Calculated properties

Na₂Ca₂Ta₃O₁₀ (space group I4/mmm, no. 139), crystal structure from r2SCAN | LAK | average carrier speed at the Fermi level 6.48 ×10⁵ m/s